First-principles data

Ac6OsO12 in R-3 was studied in r2SCAN, where its mean phonon frequency (Ac) equals 106 cm-1, its mean phonon frequency (Os) equals 182 cm-1 and its mean phonon frequency (O) equals 356 cm-1.